Crystal; Symmetry; System; Functional; Surface formation energy [J/m2]
DyTaN2; Pnma; (014) surface; r2SCAN; 2.05